Calculated properties

Formula & Symmetry & Case & Functional & Remark & Result \\
\hline
Ru & P63/mmc & (4-1-30) surface, unreconstructed, terrace ending in a close pair of planes, vicinal to (10-10), second lowest-energy edge termination in PBEsol, whose least coordinated atom is Ru with 5 neighbours & RPBE on rescaled PBEsol geometries & not checked against measurements & γ$_{surf}$ 2.98 J/m² \\
α-cristobalite SiO2(101) with 4.9 single silanols per nm² & - & ordered monolayer of the silanetriol C11H26O3Si (O-H* + R-Si(OH)3 → O-Si(OH)2R* + H2O, R = undecyl) & r2SCAN+rVV10 on rev-vdW-DF2 geometries & this kind of calculation missed its lab check; the silanes aren't cross-linked & surface coverage giving the lowest energy per molecule, out of 2.45 and 4.9 4.90 molecules/nm² \\
gas-phase dissociative electron attachment e⁻ + SiF3(OSiMe3) → SiF3⁻ + OSiMe3 & - & - & ωB97M-V//ωB97X-D3(BJ) & not checked against measurements & thermochemical onset at 0 K 3.75 eV \\
In-Zn-O in the amorphous phase (In:Zn at. ratio 1:1) & - & Zn atom (neighbours O at 1.93, 1.94, 2.05 and 2.05 Å; H at 1.87 Å; nearest metal Zn at 2.85 Å; 1.87 Å from the defect) at interstitial H (charge 0; as H on metal; nearest metals Zn at 1.7 Å, Zn at 1.9 Å, Zn at 2.5 Å, Zn at 3.1 Å and Zn at 3.1 Å) & r²SCAN & a learned potential made the glass; the structure isn't a minimum in HSE06; this form is never the stable one in HSE06 & atomic s spin population ρ$_{s}$ in the PAW sphere -0.009 electrons; n$_{p}$↑ − n$_{p}$↓ within the atomic PAW sphere -0.001 electrons; d contribution to the atomic spin moment inside the PAW sphere 0.052 electrons \\